Simulation summary

formula & space group & functional & result \\
\hline
HfN$_8$Sc$_5$Ti$_2$ & No. 10 & r2SCAN, for the best-conducting or the mean polarisation & ħω_p of the lowest plasmon (most conductive polarisation or polarisation average) 2.00 eV \\
AsCuS$_2$ & No. 148 & r2SCAN+rVV10 & D$_{calc}$ 4.18 g/cm³; energy above the lowest-energy combination of other phases 109 meV per atom; atomisation energy per atom 3.50 eV atom⁻¹ \\